{"compound": "an interstitial N2 molecule in amorphous In-Zn oxide (In:Zn = 1:1)", "system": "mean over sites beside voids", "method": "DFT-HSE06", "remark": "a learned potential made the glass; not checked against measurements; a lower hop is often missed; one hop doesn't show how mobile it is", "lowest single-hop barrier (charge 0, N2 moves to another place) [eV]": 1.59}
{"compound": "interstitial N2 in an amorphous In–Ga–Zn oxide with atomic ratio In:Ga:Zn = 1:1:2", "system": "mean over sites beside voids", "method": "DFT-HSE06", "remark": "a learned potential made the glass; not checked against measurements; a lower hop is often missed; one hop doesn't show how mobile it is", "lowest single-hop barrier (charge 0, N2 moves to another place) [eV]": 1.97}
{"compound": "an interstitial N2 molecule in amorphous InGaZnO4 of low density (5.53 g/cm³)", "system": "mean over sites beside voids", "method": "DFT-HSE06", "remark": "a learned potential made the glass; not checked against measurements; a lower hop is often missed; one hop doesn't show how mobile it is", "lowest single-hop barrier (charge 0, N2 moves to another place) [eV]": 1.85}
{"compound": "V_O in amorphous In-Ga-Mg-O (In:Ga:Mg = 1:1:1 at. ratio)", "system": "mean over 5 sites with 1 In + 1 Ga + 1 Mg around the O site", "method": "DFT-HSE06", "remark": "a learned potential made the glass; not checked against measurements", "lowest single-hop barrier (charge +2, the vacancy moves) [eV]": 0.56}
{"compound": "O-site vacancy in 5:1 Ga:Zn amorphous oxide (cation atomic ratio)", "system": "mean over 17 sites with 3 Ga around the O site", "method": "DFT-HSE06", "remark": "a learned potential made the glass; not checked against measurements", "lowest single-hop barrier (charge +2, the vacancy moves) [eV]": 0.60}
{"compound": "amorphous tin zinc oxide (Sn:Zn = 1:1 in atomic ratio) with interstitial hydrogen", "system": "mean over sites", "method": "DFT-r2SCAN", "remark": "a learned potential made the glass; not checked against measurements; in r2SCAN it would probably ionise first at some sites", "lowest single-hop barrier (charge -1, H moves among the metals) [eV]": 0.91}
{"compound": "interstitial H in amorphous In-W-Zn oxide (In:W:Zn = 3:1:2)", "system": "mean over 4 sites with 2 In + 1 Zn around the hydroxyl's O", "method": "DFT-HSE06", "remark": "a learned potential made the glass; not checked against measurements", "lowest single-hop barrier (charge +1, the proton moves to another O) [eV]": 0.77}
{"compound": "amorphous indium silicon oxide (In:Si = 14:1 in atomic ratio) with interstitial hydrogen", "system": "mean over sites", "method": "DD-PBE0", "remark": "a learned potential made the glass; not checked against measurements; in r2SCAN it would probably ionise first at some sites", "lowest single-hop barrier (charge -1, H moves among the metals) [eV]": 0.83}
{"compound": "interstitial N2 in an amorphous In–Ga–Zn oxide with atomic ratio In:Ga:Zn = 3:2:1", "system": "mean over sites beside voids", "method": "DFT-r2SCAN", "remark": "a learned potential made the glass; not checked against measurements; a lower hop is often missed; one hop doesn't show how mobile it is", "lowest single-hop barrier (charge 0, N2 moves to another place) [eV]": 1.55}
{"compound": "O interstitial in 10:1:1 (In:Ga:Zn) amorphous In-Ga-Zn oxide", "system": "mean over sites", "method": "HISS", "remark": "a learned potential made the glass; not checked against measurements; it may sooner change its charge at most sites; a lower hop is often missed", "lowest single-hop barrier (charge -2, the spare oxide ion moves on) [eV]": 0.94, "lowest single-hop barrier (charge 0, the O-O bond passes to another pair of O) [eV]": 1.84}
{"compound": "interstitial O2 in an amorphous In–Ga–Zn oxide with atomic ratio In:Ga:Zn = 1:3:2", "system": "mean over sites beside voids", "method": "HSE06 (relaxed in HSE06)", "remark": "a learned potential made the glass; not checked against measurements; it may sooner change its charge at most sites; a lower hop is often missed; one hop doesn't show how mobile it is; the sites that gave a value needn't be typical", "lowest single-hop barrier (charge 0, O2 moves to another place) [eV]": 1.82}
{"compound": "F_O in amorphous In-Ga oxide (In:Ga = 3:1)", "system": "mean over sites", "method": "HISS", "remark": "a learned potential made the glass; not checked against measurements; a lower hop is often missed; one hop doesn't show how mobile it is", "lowest single-hop barrier (charge +1, F moves to another place) [eV]": 1.77}
{"compound": "O2 as a molecular interstitial in an amorphous oxide with cation composition Ga:Zn = 1:1", "system": "mean over sites beside voids", "method": "DFT-HSE06", "remark": "a learned potential made the glass; not checked against measurements; it may sooner change its charge at most sites; a lower hop is often missed; one hop doesn't show how mobile it is", "lowest single-hop barrier (charge 0, O2 moves to another place) [eV]": 1.27}
{"compound": "interstitial F in amorphous In-Ga oxide (In:Ga = 1:1)", "system": "mean over sites", "method": "DFT-r2SCAN", "remark": "a learned potential made the glass; not checked against measurements; a lower hop is often missed; one hop doesn't show how mobile it is", "lowest single-hop barrier (charge -1, F moves to another place) [eV]": 0.99}
{"compound": "interstitial Cl in amorphous In-Ga-Zn oxide (In:Ga:Zn = 1:2:1)", "system": "mean over sites", "method": "DFT-r2SCAN", "remark": "a learned potential made the glass; not checked against measurements; a lower hop is often missed; one hop doesn't show how mobile it is", "lowest single-hop barrier (charge -1, Cl moves to another place) [eV]": 1.28}
{"compound": "F interstitial in 3:1:1 (In:Ga:Zn) amorphous In-Ga-Zn oxide", "system": "mean over sites", "method": "DD-PBE0", "remark": "a learned potential made the glass; not checked against measurements; a lower hop is often missed; one hop doesn't show how mobile it is", "lowest single-hop barrier (charge -1, F moves to another place) [eV]": 0.90}
{"compound": "H interstitial in 3:1:2 (In:Sn:Zn) amorphous In-Sn-Zn oxide", "system": "mean over sites", "method": "HSE06 (relaxed in HSE06)", "remark": "a learned potential made the glass; not checked against measurements", "lowest single-hop barrier (charge +1, the proton moves to another O) [eV]": 0.61}
{"compound": "interstitial H in amorphous In-Y oxide (In:Y = 5:1)", "system": "mean over sites", "method": "DFT-r2SCAN", "remark": "a learned potential made the glass; not checked against measurements", "lowest single-hop barrier (charge +1, the proton moves to another O) [eV]": 0.67}
{"compound": "interstitial H in amorphous In-Nb oxide (In:Nb = 5:1)", "system": "mean over sites", "method": "DD-PBE0", "remark": "a learned potential made the glass; not checked against measurements; in r2SCAN it would probably ionise first at some sites", "lowest single-hop barrier (charge -1, H moves among the metals) [eV]": 0.96}
{"compound": "V_O in amorphous In-Sn-Zn-O (In:Sn:Zn = 1:1:1 at. ratio)", "system": "mean over sites", "method": "HISS", "remark": "a learned potential made the glass; not checked against measurements; only 9 of 24 sites gave a value; in r2SCAN it would probably ionise first at most sites; a larger cell would probably lower r2SCAN's barrier at most sites", "lowest single-hop barrier (charge 0, the vacancy moves) [eV]": 1.86}
{"compound": "F on O's site in amorphous In-Ga-Zn oxide (In:Ga:Zn = 5:1:3)", "system": "mean over sites", "method": "HISS", "remark": "a learned potential made the glass; not checked against measurements; a lower hop is often missed; one hop doesn't show how mobile it is", "lowest single-hop barrier (charge +1, F moves to another place) [eV]": 1.60}
{"compound": "interstitial O in amorphous In-Ga-Zn oxide (In:Ga:Zn = 4:2:3)", "system": "mean over sites", "method": "DFT-r2SCAN", "remark": "a learned potential made the glass; not checked against measurements; it may sooner change its charge at most sites; a lower hop is often missed", "lowest single-hop barrier (charge 0, the O-O bond passes to another pair of O) [eV]": 0.97}
{"compound": "O interstitial in 4:1:1 (In:Ga:Zn) amorphous In-Ga-Zn oxide", "system": "mean over sites", "method": "HSE06 (relaxed in HSE06)", "remark": "a learned potential made the glass; not checked against measurements; it may sooner change its charge at most sites; a lower hop is often missed", "lowest single-hop barrier (charge -2, the spare oxide ion moves on) [eV]": 0.97}
{"compound": "O interstitial in 2:3:1 (In:Ga:Zn) amorphous In-Ga-Zn oxide", "system": "mean over sites", "method": "DFT-HSE06", "remark": "a learned potential made the glass; not checked against measurements; it may sooner change its charge at some sites; a lower hop is often missed", "lowest single-hop barrier (charge -2, the spare oxide ion moves on) [eV]": 0.85}
{"compound": "V_O in amorphous Ga-Sn-Zn-O (Ga:Sn:Zn = 1:2:4 at. ratio)", "system": "mean over sites", "method": "DD-PBE0", "remark": "a learned potential made the glass; not checked against measurements", "lowest single-hop barrier (charge +2, the vacancy moves) [eV]": 0.66}